Calculations on 1,2,4-triazole adsorbed on amorphous SiO2 with 4.1 F per nm² (molecular adsorption, coverage 0.69 nm⁻²) with r2SCAN+rVV10 (remark: one small patch, and a learned potential made the glass; the surface is metastable, as it has a lower form) yield a deformation energy of the surface of 1.13 eV, a deformation energy of the adsorbate of 0.04 eV, an interaction energy of the deformed adsorbate and surface of -1.81 eV and a nonlocal dispersion term of the adsorption energy of -0.24 eV.

With ωB97M-V//ωB97X-D3(BJ), we obtain for the gas-phase dissociation ZnCl(NEtMe)⁻ → Zn(NEtMe)⁻ + Cl (remark: not checked against measurements) a dissociation energy at 0 K of 3.77 eV.

With HSE06 on r2SCAN geometries, we obtain for a Zn atom (neighbours O at 1.87, 1.94 and 1.95 Å; nearest metal Zn at 2.98 Å; 2.09 Å from the defect) at an O vacancy (charge +1; the missing O was bonded to 1 Ga and 3 Zn; nearest metals Ga at 2.0 Å, Zn at 2.1 Å, Zn at 2.3 Å, Zn at 2.4 Å and Zn at 3.5 Å) in amorphous Ga-Zn-O with Ga:Zn = 1:2 (remark: a learned potential made the glass; this form is never the stable one in HSE06) a net s spin on the atom (in its PAW sphere) of 0.010 electrons, a net p spin on the atom (in its PAW sphere) of 0.015 electrons and a net d spin on the atom (in its PAW sphere) of 0.009 electrons.

Calculations on the reaction hexyne → C6H9* + H* (by C-H scission; hexyne = 3-hexyne) on bare Co(0001) slab (0.84 nm² supercell) with r2SCAN+rVV10 yield a Bader charge of the reacting Co atom at the transition state of 0.15 e, a Bader charge of the reacting C atom at the transition state of -0.05 e and a Bader charge of the reacting H atom at the transition state of -0.14 e.

With harmonic transition-state theory on optB88-vdW//rev-vdW-DF2, we obtain for cyclo[C(CHCH$_{3}$)CHCHCHCHCH]* + * → cyclo[C(CHCH$_{2}$)CHCHCHCHCH]* + H* over Ru(0001) (remark: the same calculation in rev-vdW-DF2 missed its lab check on barriers) a log10 of the forward rate constant in s⁻¹ (200 °C) of 6.2, a log10 of the forward rate constant in s⁻¹ (300 °C) of 7.4, a log10 of the forward rate constant in s⁻¹ (400 °C) of 8.3 and a log10 of the backward rate constant in s⁻¹ (300 °C, per site at unit coverages) of 4.7.

With GGA-PBEsol, we obtain for tetragonal (P42/nmc) Hf0.5Zr0.5O2 with Dy on 6.25% of the cation sites and compensating vacancies on 1.56% of the O sites (stress-free, one quasi-random Hf15Zr15Dy2O63 cell) (remark: the same calculation in r2SCAN+rVV10 missed its lab check) an energy relative to the polar Pca21 phase of 17.8 meV per formula unit.

With HISS, we obtain for W on Hf's site in HfZrO4 [Pc] (net spin 3 μB at charge -1 and 2 μB at charge -2) (remark: one charge is never the lowest (negative U); the host also self-traps holes; such values missed their lab check) an emission width at 0 K (hole capture at charge -2) of 0.52 eV.

With HISS, we obtain for the Al_Ga substitutional defect near the amorphous SiO$_{2}$–amorphous InGaZnO$_{4}$ interface, model 2 (z = 2.3 Å into amorphous InGaZnO$_{4}$, with z = 0 at interface 1) (remark: one site in one model; shallow levels aren't counted) a stable charge across the gap of amorphous InGaZnO4 of 0.00 e.

Calculations on the reaction Hf* + 4 Cl* + 2 H(Me2amd)(g) → Hf vacancy + HfCl2(Me2amd)2(g) + 2 HCl(g) (Me2amd = N,N'-dimethylacetamidinate) at a top Hf atom (originally bonded to 4 O and 3 Cl) on chlorinated ($\bar{1}$11)-oriented slab of monoclinic HfO$_{2}$ with 9.2 × 10¹⁴ chlorine atoms per cm² (1.31 nm² surface cell) with ωB97M-V//r2SCAN+rVV10 (remark: r2SCAN+rVV10 missed its lab check on which materials etch; includes the strain of a crowded layer; may include a rearrangement of the surface) yield an overall reaction energy per atom removed of 1.71 eV.

With ωB97M-V//ωB97X-D3(BJ), we obtain for the gas-phase dissociative electron attachment e⁻ + Ru(acac)3 → Ru(acac)2 + acac⁻ (acac: acetylacetonato) (remark: not checked against measurements) a thermochemical threshold energy at 0 K of 0.48 eV.

With r2SCAN ΔSCF on r2SCAN+rVV10 geometries, we obtain for a C atom (bonded to H, 2 C and Mg; one of 4 alike) of intact adsorbed MgCp2 on Ir(111) (clean surface) (surface coverage 0.98 nm⁻²) (remark: not checked against measurements; partly dissociated, with a bond stretched by over 18%) an initial-state part of the C 1s shift (relative to C bonded to H, 2 C and Mg in gaseous MgCp2, after adding the adsorbate-free surface's work function) of 2.02 eV.

With r²SCAN, we obtain for 0.463 at.% Al-substituted Si (Fd-3m, impurity density 2.3×10²⁰ cm⁻³) (non-SOC calculation, ordered array of neutral impurities, host at its undoped r2SCAN lattice constants) (remark: the same calculation in HSE06 missed its lab check) an optical effective mass of the holes of 0.345 m_e and a unscreened plasma energy of 0.958 eV.

With transition-state theory on PBE0-D3(BJ), we obtain for the gas-phase reaction GaMe2(nBu) → GaHMe2 + C4H8 (C4H8: 1-butene) (remark: not checked against measurements) a log10 of the high-pressure rate constant in s⁻¹ (200 °C) of -1.9, a log10 of the high-pressure rate constant in s⁻¹ (300 °C) of 0.8 and a log10 of the high-pressure rate constant in s⁻¹ (400 °C) of 2.7.

Calculations on a Si dangling bond (backed by three Si, a centre of the Pb family) with added NH2 near the interface of SiO$_{2}$ on a Si(001) substrate (model #3) (at a depth of 0.9 Å in the Si from interface 1) with HSE (remark: one site in one model; shallow levels aren't counted; a lower structure may be missing) yield a stable charge across the gap of Si of 0.00 e.

Calculations on H$_{2}$S adsorbed on monolayer MoSe$_{2}$ (freestanding) (molecular adsorption, coverage 0.66 nm⁻²) with r2SCAN+rVV10 yield a shortest nonbonded distance from adsorbate S to surface Se of 3.59 Å and a largest change in S-H bond length on adsorption of 0.003 Å.

Calculations on Si [Fd$\bar{3}$m, no. 227] (under hydrostatic tension) with r²SCAN (remark: not checked against measurements) yield an ideal hydrostatic tensile strength (first peak of the true stress) of 15.6 GPa, an engineering mean linear strain at the peak stress of 14 % and a ratio of the ideal strength to the triaxial modulus 3B of 0.053.

Calculations on the reaction P (adatom) + Si (top layer) → P (top layer) + Si (adatom) (an adatom's exchange into the top layer) on clean Si(001)-2×1, strained by +3.0% in its plane (2.51 nm² cell) with rev-vdW-DF2//r2SCAN+rVV10 (remark: not checked against measurements; a bare dimer is flat rather than buckled in some state; a structure isn't fully relaxed; its electronic state is in doubt; on this stretched face a flat dimer may be lower) yield an activation barrier of 0.97 eV and a reverse barrier of 1.19 eV.

With B2GP-PLYP-D3(BJ)//ωB97X-D3(BJ), we obtain for gaseous SnH2Ph (name: dihydrido(phenyl)tin) (remark: not checked against measurements) a vertical ionization energy of 7.42 eV, an adiabatic ionization energy of 6.67 eV, a vertical electron affinity of 1.38 eV, an adiabatic electron affinity of 1.98 eV and an anion vertical detachment energy of 2.48 eV.

With ωB97M-V//ωB97X-D3(BJ), we obtain for the gas-phase dissociative ionization e⁻ + Cu(acac)(NCMe) → Cu(NCMe)⁺ + acac + 2 e⁻ (NCMe: acetonitrile, acac: acetylacetonato) (remark: not checked against measurements) a thermochemical threshold energy at 0 K of 9.54 eV.

Calculations on solid C2H6Cl3NOSi (SMILES CN(C)O[Si](Cl)(Cl)Cl) (molecular crystal, space group P21/c, 8 formula units per primitive cell) with rev-vdW-DF2 (remark: this method missed its lab check on differences between like compounds; this functional's sublimation energies depend on the pseudopotentials) yield a static sublimation energy (no vibrations) of 68.0 kJ/mol, a sublimation enthalpy at 298 K (estimated as the static energy minus 2RT) of 63.0 kJ/mol, an energy to separate the crystal into unrelaxed molecules of 68.4 kJ/mol and an energy change of a free molecule on relaxing from its shape in the crystal of -0.4 kJ/mol.

Calculations on Ta$_{2}$Be [I4/mcm, no. 140] with r2SCAN + spin-orbit coupling (remark: not checked against measurements) yield a product ρλ of resistivity and mean free path (constant mean free path, along a) of 14.2 ×10⁻¹⁶ Ω m², a product ρλ of resistivity and mean free path (constant mean free path, along c) of 9.55 ×10⁻¹⁶ Ω m² and a product ρλ of resistivity and mean free path (constant mean free path, averaged over directions) of 12.2 ×10⁻¹⁶ Ω m².

With GGA-PBEsol, we obtain for TiO$_{2}$ anatase (pseudomorphic (100) layer, biaxial strain ε$_{∥}$ = +2%, Imma) (remark: not checked against measurements) a strain energy relative to the stress-free cell of 22.8 meV per formula unit and a mean in-plane stress (positive if tensile) of 5.2 GPa.

With harmonic transition-state theory on optB88-vdW//rev-vdW-DF2, we obtain for SiClCH2CHCH2* → CH2CHCH2* + SiCl* on Si-terminated PtSi(011) (lattice parameters b < a < c) (remark: the same calculation in rev-vdW-DF2 missed its lab check on barriers; the barrier may be far too high, as the path may not begin at the reactant's lowest pose) a log10 of the forward rate constant in s⁻¹ (200 °C) of 7.7, a log10 of the forward rate constant in s⁻¹ (300 °C) of 8.8, a log10 of the forward rate constant in s⁻¹ (400 °C) of 9.6 and a log10 of the backward rate constant in s⁻¹ (300 °C, per site at unit coverages) of 11.1.

Calculations on monoclinic (P21/c) Hf0.5Zr0.5O2 with Al on 12.5% of the cation sites and F on 6.25% of the anion sites (stress-free, one quasi-random Hf14Zr14Al4O60F4 cell) with GGA-PBEsol (remark: not checked against measurements) yield a calculated band gap (counting any defect levels) of 3.87 eV.

Calculations on a Zr atom (bonded to 7 O at 2.04 to 2.29 Å; 6.4 Å into the orthorhombic Hf0.5Zr0.5O2 from the interface) in a stack of interface model of orthorhombic Hf$_{0.5}$Zr$_{0.5}$O$_{2}$(100) on a-Al$_{2}$O$_{3}$ with HSE06 ΔSCF (remark: atoms' shifts narrowly missed their lab check; one small model of the interface; the alloy is an ordered stand-in) yield a core-level Zr 3d binding-energy shift (relative to the mean line inside the orthorhombic Hf0.5Zr0.5O2) of -0.10 eV.

Calculations on antipolar Pbca-ZrO$_{2}$ with 3.12% of the host cations replaced by strontium and 1.56% of the oxygen sites left vacant to compensate (lattice-matched to the polar phase's (001) plane under -1% biaxial strain, own minimum-energy orientation, cation disorder from a single Zr$_{31}$SrO$_{63}$ SQS) with r²SCAN (remark: not checked against measurements) yield a shortest edge of the pseudocubic cell of 5.027 Å, a middle edge of the pseudocubic cell of 5.147 Å and a longest edge of the pseudocubic cell of 5.244 Å.

With LDA, we obtain for cubic NaCl-structured Al$_{0.75}$Sc$_{0.25}$N with anion-site O (12.5% of anion sites) compensated by cation-site vacancies (4.17% of cation sites) (cell and ions relaxed to zero stress, single Al$_{34}$Sc$_{12}$N$_{42}$O$_{6}$ SQS cell) (remark: the same calculation in r2SCAN+rVV10 missed its lab check) an energy relative to the wurtzite phase of 35.5 meV per formula unit.

With r²SCAN, we obtain for Al at the coincidence interface of Cu(111) with Ta-terminated WC-type TaN(0001) (substituting on the most open Cu site, one solute atom per 0.66 nm², matched at 4:3 surface cells, rotated by 30°, TaN strained by -0.6% and -0.6%) (remark: not checked against measurements; an idealized interface, with no sites tried inside the TaN) a segregation energy from a substitutional site in bulk Cu (negative if bound) of 0.00 eV.

With PBEsol ΔSCF on r2SCAN+rVV10 geometries, we obtain for a surface Ti atom (bonded to 6 Si, and to O and C of the adsorbate; level with the adsorbate-free surface's top heavy atom) beside reacted CoCp(CO)2 (split into C5H5Co (on Si and Ti), CO (on Ti) and CO (on Si and Ti)) on bare TiSi$_{2}$ (001) substrate (C54 phase) (surface coverage 0.64 nm⁻²) (remark: its lab check passed, but had no case like this; the thin slab distorts; the surface is metastable, as it has a lower form; other products may be lower) a core-level Ti 2p3/2 binding-energy shift (relative to the substrate's own line) of 0.61 eV.

Calculations on gaseous SeH(OEt) (name: ethoxohydridoselenium) with binary-encounter-Bethe (BEB) theory on Hartree-Fock orbitals with an ωB97M-V threshold (remark: not checked against measurements) yield a total electron-impact ionization cross section at 10 eV of 0.193 Å², a total electron-impact ionization cross section at 12 eV of 0.636 Å², a total electron-impact ionization cross section at 15 eV of 1.66 Å², a total electron-impact ionization cross section at 20 eV of 3.99 Å², a total electron-impact ionization cross section at 30 eV of 7.46 Å² and a total electron-impact ionization cross section at 50 eV of 10.4 Å².

With one-shot HSE06 on r2SCAN+rVV10 orbitals and geometries, we obtain for a T-phase (P42/nmc) ZrO$_{2}$ (100) film with 10 layers of metal ions and vacuum on both sides (bare slab, Miller indices for a 3.6 × 3.6 × 5.2 Å cell) (remark: this method missed its lab check; it may have no barrier to the lower form; only metastable; the k-mesh can miss a band edge) an ionisation energy (from the bulk band edge, mean of both faces) of 7.72 eV.

Calculations on an O atom (bonded to 1 In and 2 Ga; 2.24 Å from the defect) at an O vacancy holding one H (charge -1; as H on metal; the missing O was bonded to 1 In and 2 Ga; nearest metals Ga at 1.6 Å, Ga at 1.8 Å, In at 2.3 Å, Zn at 3.2 Å and Zn at 3.2 Å) in a-InGaZnO$_{4}$ (low density, 4.75 g/cc) with HSE06 on r2SCAN geometries (remark: such values missed their lab check; a learned potential made the glass; metals trap two of the electrons, and in HSE06 such forms are almost never as stable as charge +1) yield a quadrupole coupling C_Q of ¹⁷O of 5.15 MHz.